formula  space group  system  functional  remark  result
alpha-quartz silicon(IV) oxide  P3_221, trigonal  aluminum-for-silicon substitution paired with a hydrogen interstitial defect, charge -1, spin 1/2, about C1 symmetry, nucleus: O with 1 Si at 1.57 Å and 1 Al at 1.73 Å, 2.24 Å from the atom with the most spin  r²SCAN on HSE06 geometries  this charge is never the stable one; in a test radical the isotropic part was over 25% off the all-electron value  isotropic ¹⁷O HFCC -50.8 MHz; ¹⁷O anisotropic hfi parameter (A∥ − a)/2 -6.48 MHz
m-hafnium dioxide  -  carbon interstitial defect, charge +1, spin 1/2, about C1 symmetry, nucleus: O with 1 C at 1.42 Å and 3 Hf at 2.17 to 2.38 Å, 1.42 Å from the atom with the most spin  PBEsol on HSE06 geometries  -  isotropic ¹⁷O HFCC -11.5 MHz; ¹⁷O anisotropic hfi parameter (A∥ − a)/2 -15.1 MHz; ¹⁷O nuclear quadrupole coupling e²Qq/h -6.50 MHz; net spin within the atom's Voronoi cell 0.096 electrons
corundum (aluminium oxide)  -  carbon-for-aluminum substitution paired with the aluminum vacancy, charge +1, spin 3/2, about C1 symmetry, nucleus: O with 4 Al at 1.85 to 2.07 Å, 2.44 Å from the atom with the most spin  HSE06  a state with opposed spins is lower; the ground state is unsure  isotropic ¹⁷O HFCC -7.28 MHz; ¹⁷O anisotropic hfi parameter (A∥ − a)/2 -7.99 MHz; net spin within the atom's Voronoi cell 0.138 electrons; PAW-sphere s spin population of the atom 0.004 electrons; l = 1 component of the spin population in the atom's PAW sphere 0.123 electrons
ordered Hf0.5Zr0.5O2  Pc, monoclinic  aluminum-for-hafnium substitution, polar orthorhombic phase, Hf and Zr in alternate (001) planes, charge 0, spin 1/2, about C1 symmetry, nucleus: O with 2 Hf at 2.01 to 2.23 Å and 1 Zr at 2.17 Å, 2.67 Å from the atom with the most spin  r²SCAN on HSE06 geometries  a lower, rearranged state exists; in a test radical the isotropic part was over 25% off the all-electron value  isotropic ¹⁷O HFCC -14.6 MHz; ¹⁷O anisotropic hfi parameter (A∥ − a)/2 -12.1 MHz
zinc monoxide  -  nitrogen-for-oxygen substitution, charge +1, spin 1, about C1 symmetry, nucleus: O with 4 Zn at 1.96 to 1.99 Å, 3.15 Å from the atom with the most spin  HSE06  this charge is never the stable one  isotropic ¹⁷O HFCC -2.94 MHz; ¹⁷O anisotropic hfi parameter (A∥ − a)/2 -3.58 MHz; ¹⁷O nuclear quadrupole coupling e²Qq/h -0.81 MHz; electric field gradient asymmetry parameter 0.36; net spin within the atom's Voronoi cell 0.038 electrons; PAW-sphere s spin population of the atom 0.001 electrons